DFT results

1. atomic F adsorbed on Ru/Si-terminated CsCl-type RuSi(110): RPBE//rev-vdW-DF2 (remark: the same calculation in rev-vdW-DF2 missed its lab check on binding energies) harmonic ΔG$_{ads}$ at 200 °C, 10 Pa -3.30 eV, harmonic ΔG$_{ads}$ at 300 °C, 10 Pa -3.09 eV, harmonic ΔG$_{ads}$ at 400 °C, 10 Pa -2.89 eV
2. reaction Ru(CH3C(CH2)CC(CH2)CH3)(EtCp)* → Ru(EtCp)* + CH3C(CH2)CC(CH2)CH3* on Ru(10-11): harmonic transition-state theory on RPBE//rev-vdW-DF2 log10 of the forward rate constant in s⁻¹ at 200 °C 10.0, log10 of the forward rate constant in s⁻¹ at 300 °C 10.6, log10 of the forward rate constant in s⁻¹ at 400 °C 11.0, log10 of the reverse rate coefficient in s⁻¹ per surface site at 300 °C, for unit coverages of the reacting species 0.2
3. YPt2Si2 [P4/nmm], r2SCAN structure: HSE06 ballistic conductance per unit area across the (001) plane 0.435 ×10¹⁵ S/m², ballistic conductance per unit area across the (100) plane 0.687 ×10¹⁵ S/m², ballistic conductance per unit area across the (110) plane 0.675 ×10¹⁵ S/m², ballistic conductance per unit area across the (101) plane 0.656 ×10¹⁵ S/m², ballistic conductance per unit area across the (111) plane 0.657 ×10¹⁵ S/m²
4. In-doped Si$_3$Ge (P-4m2, 1.04% of Si sites substituted, 3.8×10²⁰ cm⁻³), ordered alloy, periodic array of neutral dopants, site beside 2 Si and 2 Ge, at the undoped r2SCAN lattice, site symmetry mm2, no spin-orbit coupling: TASK on r²SCAN geometries (remark: the same calculation in HSE06 missed its lab check; another form is close in energy, and other methods may prefer it) theoretical shift in band-gap energy when the undoped host is given as many holes, balanced by a uniform negative background charge 0.008 eV, optical effective mass of the undoped host with the same number of holes in a jellium background 0.295 m_0, unscreened plasma energy E$_p$ of the host crystal with the same hole density compensated by jellium instead of dopant ions 1.33 eV
5. aqueous cleavage of the Si-Si bond of Si(OSiH3)(SiH3)2-SiH3 (a cluster model of silicon under its native oxide) by water, associative mechanism, in pure water, 3 extra water molecules treated explicitly: LC-ωPBE-D3(BJ)/SMD//B3LYP-D4 (remark: this method missed its lab check; a lower path may exist) activation free energy at 25 °C (largest rise from the reactants or any earlier minimum) 119.9 kJ/mol, per-bond log10 TST rate (rate in s⁻¹) in water alone at T = 25 °C -8.2
6. dissociation of an isolated OsOCl$_3$ molecule into OsOCl$_2$ and Cl⁻ upon capture of a free electron: PBE0-D3(BJ)//ωB97X-D3(BJ) (remark: not checked against measurements) thermochemical reaction threshold ΔE(0 K) -0.85 eV
7. glassy InGaZnO$_4$, Zn atom (bonded to 4 O; to 3 O without the defect; 2.28 Å from the defect) at interstitial H (charge -1; as a hydroxyl; nearest metals Zn at 2.3 Å, Zn at 2.5 Å, Ga at 2.6 Å, Zn at 2.6 Å and Ga at 2.7 Å): LAK on r²SCAN geometries (remark: such values missed their lab check; a learned potential made the glass; metals trap two of the electrons, and in HSE06 such forms are almost never as stable as charge +1) nuclear quadrupole coupling constant C_Q of ⁶⁷Zn 9.8 MHz
8. the gas-phase reaction Sn(NHMe)4 → Sn(NHMe)3 + NHMe: a collision-limit estimate on ωB97M-V//PBE0-D3(BJ) (remark: not checked against measurements) log₁₀ of the upper-bound high-pressure-limit rate coefficient in s⁻¹ at 200 °C -10.1, log₁₀ of the upper-bound high-pressure-limit rate coefficient in s⁻¹ at 300 °C -4.9, log₁₀ of the upper-bound high-pressure-limit rate coefficient in s⁻¹ at 400 °C -1.3
9. SiH(NMe2)3 adsorbed on amorphous SiO2 with 4.1 OH per nm², molecular adsorbate, areal density 0.69 nm⁻²: r²SCAN+rVV10 (remark: this method missed its lab check; one small patch, and a learned potential made the glass; the surface is metastable, as it has a lower form) E$_{ads}$ (negative for stable adsorption) -1.26 eV
10. CCHCHCC* on Mo(321): optB88-vdW//rev-vdW-DF2 (remark: the same calculation in rev-vdW-DF2 missed its lab check) formation energy referenced to gas-phase CH$_4$ and H$_2$ 3.97 eV
11. GeH$_2$(OH)-SnH$_3$ + H$_2$O$_2$ reaction in water (Ge–Sn bond oxidation, cluster model of GeSn), 3 extra explicit waters, c(etchant) = 1 mol/L, oxidation in one step: ωB97M-V/SMD//B3LYP-D4 (remark: this method missed its lab check) relative electronic energy of the pre-reactive complex (separated reactants set to zero) -37.8 kJ/mol, E$_{el}$(product complex) − E$_{el}$(separated reactants) -403.4 kJ/mol
12. RuAl [Pm$\bar{3}$m], He at a vacancy trap on the Ru sublattice, He with 8 Al and 6 Ru neighbors: RPBE on rescaled r²SCAN geometries (remark: not checked against measurements) interstitial He–vacancy binding energy without zero-point correction (positive = attractive) 3.12 eV, zero-point-corrected vacancy binding energy E$_{bind}$ of interstitial He (ZPE from r2SCAN, positive when binding is favorable) 3.14 eV